First-principles data

* Cl-passivated Si(100)-2×1 with each dimer atom bonded to one Cl, reaction Cl* + Ge2H6 → H* + GeH2(GeH3)Cl, simulation cell cross-section 1.18 nm²: r2SCAN+rVV10 length of the new H-Si bond in the product 1.49 Å